{"formula": "strontium plumbate", "sg": "P3m1", "xc": "DFT (PBE)", "density [g/cm³]": 7.377, "lattice constant a [Å]": 3.820, "lattice constant c [Å]": 6.105, "mean distance from the Pb site to its 7 nearest neighbours [Å]": 2.376, "lab value": "SrPbO3 (perovskite, Pnma): density 7.828 g/cm³ (from unit-cell volume)"}